Simulation summary

Crystal, Space group, Functional, Remark, Result
InIr2Sc3, #123, DFT-r2SCAN, -, elastic constant C11 243 GPa; elastic constant C12 53.1 GPa; elastic constant C13 77.2 GPa; elastic constant C33 140 GPa; elastic constant C44 66.6 GPa; elastic constant C66 57.8 GPa
Ba5N6Si2, #19, DFT-r2SCAN, -, elastic constant C44 21.7 GPa; elastic constant C55 23.5 GPa; elastic constant C66 28.2 GPa
Ba2GeO6Zr, #225, DFT-r2SCAN, -, elastic constant C11 295 GPa; elastic constant C12 115 GPa; elastic constant C44 120 GPa
Y2Mg3Cu2, C2/m, DFT-r2SCAN, -, elastic constant C44 46.1 GPa; elastic constant C55 27.2 GPa; elastic constant C66 27.6 GPa; elastic constant C15 6.2 GPa; elastic constant C25 0.0 GPa; elastic constant C35 -0.1 GPa
B4Ho, #127, DFT-r2SCAN, -, elastic constant C11 472 GPa; elastic constant C12 80.4 GPa; elastic constant C13 31.2 GPa; elastic constant C33 462 GPa; elastic constant C44 109 GPa; elastic constant C66 136 GPa
NPSc3, #63, DFT-r2SCAN, -, elastic constant C11 251 GPa; elastic constant C12 64.6 GPa; elastic constant C13 54.9 GPa; elastic constant C22 191 GPa; elastic constant C23 84.6 GPa; elastic constant C33 263 GPa
C26H32N2NiO2S4, #2, r2SCAN+rVV10, -, elastic constant C45 -2.8 GPa; elastic constant C46 -4.8 GPa; elastic constant C56 3.0 GPa
triclinic CoO6V2, -, r2SCAN+U, -, elastic constant C11 174 GPa; elastic constant C12 66.8 GPa; elastic constant C13 62.3 GPa; elastic constant C22 191 GPa; elastic constant C23 67.0 GPa; elastic constant C33 179 GPa
Ag3Ga2InSe6, #82, r2SCAN+rVV10, -, elastic constant C11 74.0 GPa; elastic constant C12 52.6 GPa; elastic constant C13 50.1 GPa; elastic constant C33 62.7 GPa; elastic constant C44 14.6 GPa; elastic constant C66 23.9 GPa
F5MnSr, #15, r2SCAN+U, elastically unstable, elastic constant C44 -8.4 GPa; elastic constant C55 42.3 GPa; elastic constant C66 17.4 GPa; elastic constant C15 3.5 GPa; elastic constant C25 -0.5 GPa; elastic constant C35 -8.1 GPa
Sc2GaAs, Cmcm, DFT-r2SCAN, -, elastic constant C44 45.2 GPa; elastic constant C55 84.6 GPa; elastic constant C66 43.0 GPa
FeIrNbNi, #47, DFT-r2SCAN, -, elastic constant C11 298 GPa; elastic constant C12 183 GPa; elastic constant C13 166 GPa; elastic constant C22 338 GPa; elastic constant C23 190 GPa; elastic constant C33 393 GPa
FeGe3Pr, #107, DFT-r2SCAN, -, elastic constant C11 164 GPa; elastic constant C12 37.3 GPa; elastic constant C13 56.2 GPa; elastic constant C33 155 GPa; elastic constant C44 43.0 GPa; elastic constant C66 58.6 GPa
Lu2TiO5, C2/c, DFT-r2SCAN, -, elastic constant C44 48.5 GPa; elastic constant C55 68.7 GPa; elastic constant C66 73.8 GPa; elastic constant C15 22.9 GPa; elastic constant C25 23.8 GPa; elastic constant C35 -18.3 GPa
Ag6TaNbS8, P-4m2, r2SCAN+rVV10, -, elastic constant C11 40.4 GPa; elastic constant C12 27.9 GPa; elastic constant C13 10.6 GPa; elastic constant C33 57.9 GPa; elastic constant C44 6.2 GPa; elastic constant C66 23.6 GPa
Cs3P2Pt, #15, r2SCAN+rVV10, elastically unstable, elastic constant C44 9.8 GPa; elastic constant C55 20.8 GPa; elastic constant C66 -3.1 GPa; elastic constant C15 19.7 GPa; elastic constant C25 -7.5 GPa; elastic constant C35 5.2 GPa
La2O7Ti2 pyrochlore, -, DFT-r2SCAN, -, elastic constant C11 303 GPa; elastic constant C12 132 GPa; elastic constant C44 101 GPa
LaCoN3, C2/m, DFT-r2SCAN, -, elastic constant C46 -3.1 GPa
Y3Ag2Ga4, C2/m, DFT-r2SCAN, -, elastic constant C46 -3.6 GPa
B6Cs2H6, #225, DFT-r2SCAN, -, elastic constant C11 19.7 GPa; elastic constant C12 10.9 GPa; elastic constant C44 5.6 GPa
Mn2O4Zn, #88, r2SCAN+U, -, elastic constant C11 260 GPa; elastic constant C12 111 GPa; elastic constant C13 145 GPa; elastic constant C33 237 GPa; elastic constant C44 85.8 GPa; elastic constant C66 28.7 GPa
CaGa2Te4, I422, r2SCAN+rVV10, -, elastic constant C11 40.7 GPa; elastic constant C12 28.8 GPa; elastic constant C13 16.8 GPa; elastic constant C33 85.0 GPa; elastic constant C44 21.1 GPa; elastic constant C66 21.2 GPa
Cu5Mg6Pt, #65, DFT-r2SCAN, -, elastic constant C44 69.8 GPa; elastic constant C55 70.3 GPa; elastic constant C66 14.8 GPa
Sr2IrSi3, Fmmm, DFT-r2SCAN, -, elastic constant C11 167 GPa; elastic constant C12 22.7 GPa; elastic constant C13 59.6 GPa; elastic constant C22 107 GPa; elastic constant C23 21.8 GPa; elastic constant C33 168 GPa